{"compound": "monoclinic ordered Ba0.5Sr0.5Sb2", "space_group": "No. 6", "method": "r2SCAN+rVV10", "interband part of Im ε(ω) at a photon energy of 3 eV": 15, "interband part of Im ε(ω) at a photon energy of 5 eV": 7.9}